Calculated properties

## B₂H₆ on hydroxyl-covered wurtzite ZnO(0001), bridging OH density 5.6 nm⁻², coverage 0.92 per nm², reacted: 1 of its B on 1 O, 1 of its H on 1 Zn, rearranged, and in the adsorbate 1 B-H bond opened, and in the surface 4 Zn-O bonds opened
HSE06-D3//r2SCAN+rVV10 results
remark: not checked against measurements; the slab has an unscreened polarization field; other products may be lower
reactive adsorption energy relative to the gas-phase molecule (negative = exothermic): -1.75 eV

## Hf(NMe2)4 adsorbed on Ge(100)-(2×1), with one SH and one H on each dimer, and every SH on the same side of the row, coverage 0.78 per nm², reacted: HfC8H25N4 (with H from the surface, on S)
RPBE-D3//r2SCAN+rVV10 results
remark: not checked against measurements; other products may be lower
reactive adsorption energy relative to the gas-phase molecule (negative = exothermic): -1.44 eV

## acetylacetone (enol) adsorbed on bare tetragonal SrTiO3(001), TiO2-ended, coverage 0.83 per nm², reacted: split into C5H7O2 (on Ti) and H (on O), 1 O-H bond opened
ωB97M-V//r2SCAN+rVV10 results
remark: the real surface's reconstruction is left out; other products may be lower
reactive adsorption energy relative to the gas-phase molecule (negative = exothermic): -2.60 eV

## adsorbed Si₂Cl₆ on bare Cu(100), coverage 0.99 per nm², reacted: split into Si2Cl5 (on Cu) and Cl (on Cu), 1 Si-Cl bond opened
vdW-DF2 results
remark: the same calculation in r2SCAN+rVV10 missed its lab check; other products may be lower
reactive adsorption energy relative to the gas-phase molecule (negative = exothermic): -1.17 eV

## adsorbed O₂ on bare Nb(110), coverage 0.81 per nm², reacted: split into 2 × O (on Nb), 1 O-O bond opened
rev-vdW-DF2 results
remark: the same calculation in r2SCAN+rVV10 missed its lab check
reactive adsorption energy relative to the gas-phase molecule (negative = exothermic): -9.74 eV

## Si₂Cl₆ on GaN(0001) with 75% of top Ga sites capped by OH and 25% by H₂O, coverage 0.95 per nm², reacted: split into Si2O2H2Cl4 (with H2O2 from the surface, unbound) and 2 × Cl (on Ga), 2 Si-Cl bonds opened
HSE06-D3//r2SCAN+rVV10 results
remark: not checked against measurements; the slab has an unscreened polarization field; the surface is metastable, as it has a lower form; other products may be lower
reactive adsorption energy relative to the gas-phase molecule (negative = exothermic): -2.39 eV

## BF₃ adsorbed on bare rutile-phase SnO₂(110), coverage 0.78 per nm², reacted: split into BF2 (on O and Sn) and F (on Sn), 1 B-F bond opened
HSE06-D3//r2SCAN+rVV10 results
remark: not checked against measurements; depends on the slab's thickness; other products may be lower
reactive adsorption energy relative to the gas-phase molecule (negative = exothermic): -2.09 eV

## NH₂ adsorption on GaAs(110) bearing Ga–OH and As–H terminations, one per top atom, coverage 0.74 per nm², reacted: NH3 (with H from the surface, unbound)
rev-vdW-DF2//r2SCAN+rVV10 results
remark: not checked against measurements; the surface is metastable, as it has a lower form; other products may be lower
reactive adsorption energy relative to the gas-phase molecule (negative = exothermic): -2.44 eV

## trisilylamine adsorbed on Si(100)-(2×1), with one F on each dimer atom, coverage 0.85 per nm², reacted: split into Si3NH8F (with F from the surface, unbound) and H (on Si), 1 Si-H bond opened
HSE06-D3//r2SCAN+rVV10 results
remark: not checked against measurements; other products may be lower
reactive adsorption energy relative to the gas-phase molecule (negative = exothermic): -1.26 eV

## XeF₂ adsorbed at the bare (0001) face of β-Si₃N₄, coverage 0.67 per nm², reacted: split into Xe (on Si) and 2 × F (on Si), 2 Xe-F bonds opened
RPBE-D3//r2SCAN+rVV10 results
remark: not checked against measurements; the surface is metastable, as it has a lower form
reactive adsorption energy relative to the gas-phase molecule (negative = exothermic): -7.07 eV